First-principles data

HSE run on O-vacancy defect near the interface of an amorphous ZrO2 film on amorphous SiO2, d = 2.0 Å from interface 2 into a-ZrO2, local coordination 3 × Zr (remark: one site in one model; this method missed its lab check) finished: A_iso(91Zr) of the atom with the highest spin population, q = +1 = -30.5 MHz